Calculated properties

Task: estimate the GGA-PBEsol result for tetragonal Sr2IrCuC (strontium iridium copper carbide) in P4/mmm, tetragonal.
Answer: lowest optical phonon at the zone centre (negative if imaginary) 17.86 cm⁻¹

Task: estimate the r²SCAN result for orthorhombic Ca-Ni-Au-In compound Ca2NiAuIn4 in Amm2, orthorhombic (remark: without LO-TO splitting).
Answer: top optical phonon 190 cm⁻¹

Q: What does GGA-PBEsol give for In2SSe2 in Imm2 (remark: without LO-TO splitting)?
A: The top optical phonon is 332 cm⁻¹.

Q: What does HSE06 give for tetragonal Sc2Rh4Cu2B (scandium rhodium copper boride) in I4/mmm, tetragonal?
A: The density of states within about 0.2 eV of the Fermi level is 0.181 states/eV per atom.